First-principles data

| compound | symmetry | case | method | remark | result |
|---|---|---|---|---|---|
| gaseous B(iPr)Cl2 | - | name: dichloro(isopropyl)borane | B2GP-PLYP-D3(BJ)//ωB97X-D3(BJ) | not checked against measurements | electron affinity (adiabatic) 0.10 eV; vertical detachment energy of the anion 1.17 eV |
| amorphous oxide with a metal composition of In:Ga:Zn = 10:1:1 | - | O atom (bonded to 4 In; 2.61 Å from the defect) at an O vacancy holding two H (charge 0; as two H on metals; the missing O was bonded to 3 In and 1 Zn; nearest metals In at 2.1 Å, In at 2.2 Å, Zn at 2.3 Å, In at 3.1 Å and In at 3.2 Å) | DFT-r2SCAN | not checked against measurements; a learned potential made the glass; with the core hole its sign may differ | O 1s BE shift (initial state only) vs. mean O BE of the defect-free film 0.04 eV; O 1s binding energy shift in the initial-state approximation, relative to the same atom without the defect -0.24 eV |
| amorphous InGaZnO4 (cooled at 270 K/ps) | - | O atom (bonded to 1 In and 2 Ga; 2.85 Å from the defect) at interstitial H (charge -1; as a hydroxyl; nearest metals Ga at 2.5 Å, Ga at 2.6 Å, Zn at 2.6 Å, Ga at 2.8 Å and Zn at 2.9 Å) | DFT-r2SCAN | such values missed their lab check; a learned potential made the glass; it may ionize in a larger cell; metals trap two of the electrons, and in HSE06 such forms are almost never as stable as charge +1 | ¹⁷O quadrupole coupling C_Q (eQV_zz/h) 4.61 MHz; η (EFG) 0.64 |
| a-HfO2 with a surface OH coverage of 6.7 per nm² | - | reaction O-H* + Hf(NMe2)4 → O-Hf(NMe2)3* + HNMe2 (Hf(NMe2)4 = tetrakis(dimethylamido)hafnium) at a full inhibitor layer of butanethiol (bound by BuSH + OH* → C4H9S* + H2O; 3.3 per nm²), less one molecule per cell,, cell footprint 1.19 nm², gas pressure set to 10 Pa | transition-state theory on HSE06-D3(BJ)//r2SCAN+rVV10 | not checked against measurements; an unconfirmed saddle; one patch of a glass that a learned potential made; with estimated vibrations | log10 of the reverse rate constant in s⁻¹ at 250 °C 8.3; log10 of the reaction probability at 250 °C -0.2 |
| N at the Σ7(321)[-111] symmetric tilt GB in bcc Mo | - | interstitial solute, areal density 2.69 nm⁻² | r2SCAN + Landauer transport | this method missed its lab check on pure metals' clean boundaries; may not be converged | additional specific resistance due to the solute 0.127 fΩ m²; specific resistance 0.893 fΩ m²; electron reflection coefficient R (mean) 51.5 %; G/A (Landauer) 0.5772 ×10¹⁵ S/m² |
| α-cristobalite SiO2(101) with 4.9 single silanols per nm² | - | reaction O-Hf(OEt)3* → O-HfH(OEt)2* + MeCH=O (β-hydride elimination; following O-H* + Hf(OEt)4 → O-Hf(OEt)3* + EtOH; the grafted Hf is bonded to one O and one OH of the surface), 1.63 nm² cell | HSE06-D3(BJ)//r2SCAN+rVV10 | not checked against measurements; the saddle may be that of another motion | forward activation energy 2.11 eV; reverse barrier from the adsorbed products 0.10 eV; overall reaction barrier, maximum energy rise from any state to a subsequent state, including product desorption 2.83 eV |
| (111) surface of silicon with one F atop every top-layer Si atom | - | etch step (*Si)3SiF + Cl(g) → (*Si)2SiClF + *Si• (Cl• breaking the Si-Si back bond), periodic surface cell, 1.15 nm² in area | rev-vdW-DF2//r2SCAN+rVV10 | r2SCAN+rVV10 missed its lab check on barriers; a barrierless path may exist; its electronic state is in doubt; semilocal DFT tends to lower or remove radicals' barriers; the saddle may be that of another motion | forward barrier measured from an intermediate 0.35 eV; reverse barrier from an intermediate 0.36 eV; overall activation barrier (maximum energy increase from any state to a subsequent one) 0.35 eV |
| β-Si3N4(0001) with 6.0 NH2 and 6.0 NH per nm² | - | reaction N-H* + SiH(NMe2)3 → N-SiH(NMe2)2* + HNMe2 (first ligand exchange), 1.50 nm² cell | rev-vdW-DF2//r2SCAN+rVV10 | r2SCAN+rVV10 missed its lab check on barriers | activation energy from the adsorbed state 1.45 eV; saddle-point energy relative to the separated reactants 0.91 eV; reverse barrier from the adsorbed products 1.65 eV; overall reaction barrier, maximum energy rise from any state to a subsequent state, including product desorption 1.45 eV |
| pristine Ru(0001) | - | reaction Ru(EtCp)(NC4H4) → C11H12NRu* + H* (by C-H scission; Ru(EtCp)(NC4H4) = (ethylcyclopentadienyl)(pyrrolyl)ruthenium) at a full inhibitor layer of (dimethylamino)trimethylsilane (bound by SiMe3(NMe2) → SiC5H14N* + ½ H2; 1.9 per nm²), 1.57 nm² of surface per supercell | rev-vdW-DF2//r2SCAN+rVV10 | not checked against measurements; the inhibitors move aside, over an unknown barrier; the top may be a constrained point on the way into the layer | ETS − E(separated reactants) 0.07 eV; change in transition-state energy due to the inhibitor (inhibited − uninhibited, most favorable site on each) 3.14 eV |
| atomic O coadsorbed with 6.0 preadsorbed Cl atoms per nm² on Rh(111) | - | slab area 1.01 × 10⁻¹⁴ cm² per cell | rev-vdW-DF2 | this method missed its lab check on clean surfaces | formation energy ΔEf with respect to gaseous H2O and H2 0.78 eV; change in adsorption energy relative to the clean surface (positive = weaker binding) 0.57 eV |
| the gas-phase protolysis Ni(CH2CHCH2)Cp + HCl → NiCpCl + CH3CHCH2 | - | - | ωB97M-V//ωB97X-D3(BJ) | - | Eckart tunnelling factor for the highest-energy transition state of the triplet pathway at 100 °C 1; Eckart tunnelling factor for the highest-energy transition state of the triplet pathway at 200 °C 1; Eckart tunnelling factor for the highest-energy transition state of the triplet pathway at 300 °C 1; Eckart tunnelling factor for the highest-energy transition state of the triplet pathway at 400 °C 1 |
| HfZrO4 | Pc | interstitial H, polar orthorhombic phase, Hf and Zr in alternate (001) planes, charge 0, spin 1/2, about C1 symmetry, nucleus: O with 2 Hf at 2.12 to 2.27 Å and 2 Zr at 2.14 to 2.22 Å, 2.22 Å from the atom with the most spin | DFT-HSE06 | this charge is never the stable one | principal component of A(¹⁷O) with the smallest absolute value -4.81 MHz; oxygen-17 hyperfine interaction tensor eigenvalue with the middle absolute value -5.62 MHz; principal component of A(¹⁷O) with the largest absolute value -24.5 MHz; core contribution to the ¹⁷O Fermi contact term 4.16 MHz |
| diamond-cubic Ge | Fd-3m | N on Ge's site next to a vacancy of Ge, net spin 1 μB at charge -2 and 0 μB at charge -3 | DD-r2SCAN | depends on the cell's size; such values missed their lab check | PL band width W(0 K) for hole capture by the -3 state 0.05 eV |
| gaseous BMe(PH3)⁻ | - | anion of: methyl(phosphine)boron | ωB97M-V//ωB97X-D3(BJ) | - | ground-state spin multiplicity (2S + 1) 2 |
| gas-phase reaction InCl2(NEt2) → InCl2 + NEt2 | - | - | a collision-limit estimate on ωB97M(2)//PBE0-D3(BJ) | not checked against measurements | upper-limit estimate of log10(k∞ / s⁻¹) at T = 200 °C -7.3; upper-limit estimate of log10(k∞ / s⁻¹) at T = 300 °C -2.6; upper-limit estimate of log10(k∞ / s⁻¹) at T = 400 °C 0.6 |
| amorphous oxide with a metal composition of In:Ga:Zn = 2:3:1 | - | O atom (neighbours Ga at 1.87 Å (which has 4 O), Zn at 1.93 Å (4 O), Zn at 1.95 Å (4 O), In at 2.41 Å (5 O); 2.82 Å from the defect) at an O vacancy (charge +1; the missing O was bonded to 2 In, 1 Ga and 1 Zn; nearest metals In at 1.9 Å, Zn at 2.2 Å, In at 2.4 Å, Ga at 2.6 Å and Ga at 3.7 Å) | LAK on r2SCAN geometries | not checked against measurements; a learned potential made the glass; it may ionize in a larger cell; this form is never the stable one in HSE06 | Fermi contact coupling A_iso of ¹⁷O -117 MHz; principal value of A(¹⁷O) with the smallest magnitude -107 MHz; oxygen-17 principal hyperfine parameter A of intermediate magnitude -107 MHz; principal value of A(¹⁷O) with the largest magnitude -136 MHz |